GGA-PBEsol run on MnCo3Ga2 [Cmmm, #65], (010) slab, 17.8 Å film finished: avg. NN distance r_NN = 2.411 Å, slab thickness between the outermost nuclei = 15.96 Å, separation of the closest pair of atoms = 2.352 Å
optB88-vdW run on Pd5AuIn6 [P2/m], (001) surface, 20.9 Å film (remark: doubtful: it includes the strain energy of another functional's geometry) finished: surface energy σ = 0.70 J/m2
r²SCAN run on CaRuB [P4/nmm, #129], (100) slab, 9.9 Å film finished: mean density of states in a window of roughly ±0.2 eV centred on E_F = 0.525 states/eV per atom
r2SCAN+D3(BJ) run on HgGa2S2Se2 [C2, #5], neutral gallium-site vacancy (site 2 of 2), 35-atom cell finished: net magnetic moment of the simulation cell (spin only) = 1 μ_B, largest single-site spin moment (m_max) = 0.325 μ_B
r2SCAN+SOC run on Mo3RuC2N2 [P-3m1, #164] finished: mean density of states in a window of roughly ±0.4 eV centred on E_F = 0.537 states/eV per atom
SevenNet-0 (machine-learned potential) run on TlTaF6 [R-3m] finished: second-order elastic constant C44 = 4.76 GPa, Hill-averaged Poisson ratio = 0.344, polycrystalline P-wave velocity = 2.285 km s⁻¹, transverse wave speed c_T in a polycrystalline solid = 1.114 km s⁻¹, Debye temperature (elastic) = 140.9 K
GGA-PBEsol run on La2Pd4AgSb3 [C222] finished: mean density of states in a window of roughly ±0.4 eV centred on E_F = 0.441 states/eV per atom
r²SCAN run on Sc4PtNi2Au [R-3m] finished: a = 4.589 Å, lattice parameter c = 22.60 Å, theoretical density = 8.329 g/cc, avg. NN distance r_NN = 2.757 Å, separation of the closest pair of atoms = 2.726 Å